Calculated properties

PBEsol (on a learned potential's structures, which DFT didn't relax again where its forces were small, with any size correction from that potential's own relaxations) predicts that MgAl2O4 spinel (ion: Mg, by: vacancy, directions: 3) has a magnesium vacancy migration energy for three-dimensional diffusion of 0.35 eV.